First-principles data

Within optB88-vdW//r2SCAN+rVV10, tricarbonyl(trimethylenemethane)ruthenium adsorbed on a full inhibitor layer of 2,2,6,6-tetramethyl-3,5-heptanedione (enol) (bound by Hthd → C11H19O2* + ½ H2; 1.7 per nm²), less one molecule per cell, on bare TiN(100) (1.78 nm² cell) (remark: not checked against measurements; its electronic state is in doubt) is found to have an energy of molecular adsorption, with negative values meaning bound of -1.35 eV.
The reaction Hf(NMe2)4 → HfC8H24N4(H)* (in which the surface's O-H bond parts, with what it took from the surface in brackets; Hf(NMe2)4 = tetrakis(dimethylamido)hafnium) at a full inhibitor layer of butanoic acid (bound by nPrCOOH + OH* → C4H7O2* + H2O; 5.0 per nm²) on OH-terminated amorphous HfO2 (6.7 OH nm⁻²) (1.19 nm² periodic slab, gas held at 10 Pa) was studied in transition-state theory on r2SCAN+rVV10 (remark: not checked against measurements; a higher saddle may lie on the way; a surface atom is drawn up, over an unknown barrier; an unconfirmed saddle; one patch of a glass that a learned potential made; with estimated vibrations), where its log10 of the first-order pre-exponential factor for reaction of the adsorbed species in s⁻¹ at 250 °C equals 9.9 and its log10[k(250 °C)/s⁻¹] for the adsorbed precursor state reacting equals -21.2.
Bis(ethylbenzene)molybdenum adsorbed on Cl-terminated α-cristobalite SiO2(101) (4.9 Cl/nm²) (in-plane cell area 1.63 nm²) was studied in r2SCAN+rVV10, where its difference in cell dipole moment, after minus before adsorption (positive if its positive end points outward) equals 0.07 e Å, its adsorption-energy ZPE correction equals 0.02 eV and its entropy change on adsorption (harmonic approximation, 250 °C, 1 bar) equals -194 J/(mol K).
Within r2SCAN+rVV10, (cyclopentadienyl)tris(dimethylamido)hafnium adsorbed on a full inhibitor layer of butyltrihydroxysilane (bound by Si(nBu)(OH)3 → SiC4H11O3* + ½ H2; 5.4 per nm²), less one molecule per cell, on clean tungsten (110) surface (in-plane cell area 1.48 nm²) (remark: the reference layer relaxed to a lower form) is found to have a minimum Hf(molecule)–H(inhibitor) distance of 3.45 Å, a vertical distance of the precursor's Hf above the undisturbed layer's highest heavy atom of 3.1 Å and a net charge of the adsorbed molecule by Bader charge analysis of 0.02 e.
Within transition-state theory on r2SCAN+rVV10, the reaction [C3H3N2]* + HfCl4 → Cl* + [C3H3N2]HfCl3* at a full inhibitor layer of imidazole (bound by imidazole → C3H3N2* + ½ H2; 4.4 per nm²) on clean ruthenium (0001) surface (1.57 nm² periodic slab, gas held at 10 Pa) (remark: not checked against measurements; from a constrained structure, not a true saddle; the top may be a constrained point on the way into the layer; with estimated vibrations) is found to have an Ea(from adsorbed state, 250 °C) in the Arrhenius rate law of 1.47 eV, a log10 of the first-order pre-exponential factor for reaction of the adsorbed species in s⁻¹ at 250 °C of 13.1, a log10[k(250 °C)/s⁻¹] for the adsorbed precursor state reacting of -1.0, a log10(k_−1/s⁻¹) for the reverse step at 250 °C of 0.3 and a log10(forward TOF / s⁻¹) at 250 °C, without the back reaction of -1.0.